At the r2SCAN on HSE06 geometries level, a vacancy of N in BN (space group F-43m) (charge 0, spin 1/2, about D2d symmetry, nucleus: B with 3 N at 1.53 to 1.60 Å, with the most spin, mean of 4 alike) (remark: the sign means little, as η is near 1) shows a ¹¹B nuclear quadrupole coupling eQV_zz/h of 0.74 MHz.

At the r2SCAN+rVV10 level, a freestanding (111)-oriented HfO2 thin film 5 cation layers thick, cut from the ferroelectric orthorhombic Pca2_1 phase (polar axis c, with 3 HCl taken up on each face per 45 Å² cell) (remark: not checked against measurements) shows an average metal–oxygen bond distance for O bonded to 4 cations at the positively poled surface of 2.16 Å, an average Bader charge of 4-fold coordinated O on the positive polar surface of -1.34 e, a ⟨d(M–OH)⟩ for μ_2-OH on the P+ face of 2.12 Å, an average Bader charge of OH coordinated to 2 cations on the positively polarized surface of -0.69 e, an average M–H2O bond length for H2O attached to 1 metal center at the P+ surface of 2.24 Å and a mean net charge from Bader analysis of H2O with 1 cation neighbour on the polarisation's positive face of 0.02 e.

At the scalar-relativistic r2SCAN level, a single gas-phase pair of neutral Mg and W atoms (lowest electronic state found, positive if the W end is positive) shows an electric dipole moment μ(r = 0.6 Å) of 1.52 D, an electric dipole moment μ(r = 0.7 Å) of 2.15 D, an electric dipole moment μ(r = 0.8 Å) of 2.26 D, an electric dipole moment μ(r = 0.9 Å) of 0.90 D, an electric dipole moment μ(r = 1 Å) of -0.32 D and an electric dipole moment μ(r = 1.1 Å) of -0.23 D.

At the scalar-relativistic r2SCAN level, an isolated pair of neutral Nb and Os atoms (lowest electronic state found, spin-unrestricted) shows a ⟨S²⟩ at 1.4 Å of 0.75, a ⟨S²⟩ at 1.5 Å of 0.75, a ⟨S²⟩ at 1.6 Å of 0.76, a ⟨S²⟩ at 1.8 Å of 0.77 and a ⟨S²⟩ at 2 Å of 1.23.

At the ωB97M-V//ωB97X-D3(BJ) level, gaseous WCl2Br⁻ (quintet, anion of: bromodichlorotungsten) (remark: the triplet is spin-contaminated, so the true gap may differ much) shows an electronic energy difference (triplet minus quintet) of 0.50 eV.

According to B3LYP-D4/C-PCM, the third transition state in the aqueous cleavage of the Si-O bond of Si(OH)2F-OSi(OH)3 (a cluster model of SiO2) by water (helped by acetic acid) (3 further explicit waters, etchant at 1 mol/L, associative path; at this point: Si-O breaks) has a length of the Si–O bond to the leaving group of 2.302 Å and an abs(ν_imag) of 91 cm⁻¹.

At the HISS level, an O vacancy with added N near the interface of amorphous HfO2 on monolayer WSe2 (2.0 Å into the amorphous HfO2 from interface 1) (remark: one site in one model; includes a wider rearrangement of the stack; the same calculation in HSE06 missed its lab check) shows a (+1/-1) charge transition level above the VBM of monolayer WSe2 of 0.22 eV.

At the LAK on r2SCAN geometries level, an O atom (bonded to 2 Ga; to 1 In and 2 Ga without the defect; 1.75 Å from the defect) at interstitial H (charge -1; as a hydroxyl; nearest metals In at 2.6 Å, In at 2.8 Å, Ga at 2.9 Å, Ga at 3.0 Å and Ga at 3.4 Å) in amorphous indium gallium oxide with an atomic In:Ga ratio of 1:2 (remark: such values missed their lab check; a learned potential made the glass; metals trap two of the electrons, and in HSE06 such forms are almost never as stable as charge +1) shows a ¹⁷O quadrupolar coupling constant C_Q of 3.93 MHz.

At the RPBE level, Ga in place of Al at a Σ5 symmetric tilt grain boundary in FCC Al (boundary plane (210), tilt axis [001]) (one Ga atom per 0.18 nm² of boundary, pulled along its normal at 0 K with the lateral lattice held, 32-site bicrystal 4.0 Å across at its narrowest with boundaries 15 Å apart) (remark: not checked against measurements) shows a relative change in theoretical tensile strength from the clean GB of -33.0 %.

At the RPBE on r2SCAN+rVV10 geometries level, a shorted capacitor of wurtzite Al0.75Sc0.25N (0001) between Zr-ended ZrN(111) electrodes (8 cation planes thick, ordered alloy with zigzag chains of the rarer cation, rock-salt ZrN strained to fit the film, abrupt single-domain model) (remark: the same calculation in HSE06 missed its lab check; a band edge is near the Fermi level in r2SCAN+rVV10, so carriers may spill into the film) shows a φ_Bn at the interface where P points from the electrode into the film of 0.23 eV, an electron barrier Φ_e at the interface with positive bound polarization charge of 1.32 eV, an E_F − E_V at the interface that the polarisation points away from of 3.61 eV and a hole injection barrier at the electrode to which the polarization points of 2.53 eV.

At the LC-ωPBE-D3(BJ)/SMD//B3LYP-D4 level, NH2O⁻-mediated Si–O bond scission in the SiO2 model cluster SiF3-OSi(OH)3 in water (3 further explicit waters, etchant at 1 mol/L, associative path) (remark: this method missed its lab check) shows a ΔG_PC relative to isolated reactants (T = 25 °C) of -79.8 kJ/mol.

According to r2SCAN ΔSCF, Sn incorporated on the Ga sublattice complexed with interstitial N (Sn_{Ga}–N_{i}) in wurtzite gallium nitride (space group #186) (charge 0, atom: Sn with 5 N at 2.05 to 2.08 Å, part of the defect) (remark: such values missed their lab check, which had only other elements) has a Sn 3d binding energy minus that of tin substituting for gallium in charge state +1 of -0.89 eV, an initial-state contribution to the Sn 3d core-level shift relative to substitutional Sn on the Ga site in charge state +1 of -0.94 eV and a Sn 3d XPS shift due to final-state effects (referenced to tin substituting for gallium in the +1 charge state) of 0.05 eV.

According to HSE06 at r2SCAN's lattice, La incorporated on the Al sublattice complexed with a H interstitial (La_{Al}–H_{i}) in α-alumina (space group #167) (charge -1, C1 symmetry, local vibrational mode: the 2nd highest of 3) has a harmonic frequency calculated in the 80-atom host supercell with one k-point of 1426 cm⁻¹.

At the PBE0-D3(BJ)//ωB97X-D3(BJ) level, Br atom loss from gaseous RhBr2 to form RhBr (remark: not checked against measurements) shows a ΔE_diss(0 K) of 2.67 eV.

According to RPBE//rev-vdW-DF2, MoH2Cp2 adsorbed on Si-terminated Mo5Si3(110) (remark: the same calculation in rev-vdW-DF2 missed its lab check) has an adsorption energy (negative values indicate binding) of 0.10 eV and an E_form (ref. Mo(s), CH4(g), H2(g)) of 13.22 eV.

According to RPBE//rev-vdW-DF2, the (100) surface of orthorhombic rhodium silicide (space group #62) (outer planes as cut: Si/Si/Rh/Rh at depths of 0.0/0.7/1.7/1.8 Å, axes: 5.6 × 3.1 × 6.4 Å) (remark: not checked against measurements) has a work function φ of 4.81 eV.